crystal, space group, case, method, remark, result, expt.
Ca2FeN2(001) surface, "C2/m, no. 12", 11.2 Å thick film, HSE, not the ground state; doubtful, electron affinity (EA) 1.2 eV, -
Pb3CdSn3Te7, "P1, no. 1", "neutral antisite Pb on the Te sublattice (site 4 of 7), 28-atom supercell, elemental reference states", PET-OMat-S (machine-learned potential), -, E_form 1.8 eV, -
LaHBr2, P63/mmc, "sheet, 3 layers", vdW-DF2, -, theoretical band gap 3.3 eV, -
CoGe2, "I4/mcm, no. 140", -, r²SCAN, -, cell length a 5.708 angstrom; lattice constant c 5.035 angstrom; ρ 8.268 g/cm³; mean nearest-neighbour distance 2.488 angstrom; minimum atomic pair distance r_min 2.488 angstrom, CoGe2 (face-centered orthorhombic): density 7.5 g/cm³
Heusler FeCo2Ge, "Fm-3m, no. 225", -, PBEsol+DMFT, -, maximum long-time d-shell magnetic moment in the paramagnetic phase 2.575 Bohr magnetons; maximum short-time (τ = 0) d-shell moment 2.762 Bohr magnetons, -
BaAg2SiSTe3, "P1, no. 1", "Bi-on-Te substitution (site 3 of 3), doped with 8.33% bismuth", r²SCAN, -, M_tot per cell 1 Bohr magnetons; largest local magnetic moment (spin contribution) 0.223 Bohr magnetons, -
Ca3Pd9B2Ge, "P-3m1, no. 164", "Al-on-B substitution, 1/4 substitution", GGA-PBEsol, -, density of states within about 0.4 eV of the Fermi energy 0.323 states/eV per atom, -
Rb2SeBr4, "I4/mmm, no. 139", "Te-on-Br substitution, 1/16 substitution", r2SCAN+D3(BJ)-ATM, doubtful, theoretical largest spacing between adjacent energy levels near the Fermi level 1.011 eV, -
MnFeNi6, P4/mmm, -, GGA-PBEsol, -, cell length a 3.500 angstrom; lattice constant c 7.002 angstrom, -
In4GaAs4Sb, "I-4m2, no. 119", -, HSE, -, theoretical min. direct gap 0.201 eV, -
Y3PTe2, P-3m1, "(10-10) surface, 14.3 Å film", SCAN+rVV10, -, work function φ 3.5 eV, -
TaNb2WS8, "R3m, no. 160", "neutral antisite Ta on the Nb sublattice (site 2 of 2), supercell of 36 atoms", HSE06+D3(BJ), -, density of states within about 0.4 eV of the Fermi energy 0.437 states/eV per atom, -